Simulation summary

formula & symmetry & method & incompressibility [GPa] \\
\hline
FePd3GaAl3 & R3m, #160 & DFT-r2SCAN & 158 \\
NaSr2TcO6 & P21/c & DFT-r2SCAN & 87 \\
V4CuGa3 & P-4m2, #115 & DFT-r2SCAN & 128 \\
MnB & I41/amd & DFT-r2SCAN & 250 \\
Zn3MnO4 & P3m1, #156 & r2SCAN+U & 140 \\
FeCu & P4/mmm & DFT-r2SCAN & 163 \\
YCoC & Cmcm, #63 & DFT-r2SCAN & 118 \\
ZnZrN2 & Pna2_1, #33 & DFT-r2SCAN & 143 \\
safflorite (cobalt diarsenide) & Pnnm, #58 & DFT-r2SCAN & 140 \\
Fe2Rh3Si & P4/mmm, #123 & DFT-r2SCAN & 218 \\
BiAuO2 & C2/m, #12 & DFT-r2SCAN & 39 \\
AlSbO4 & P-421m & r2SCAN+rVV10 & 227 \\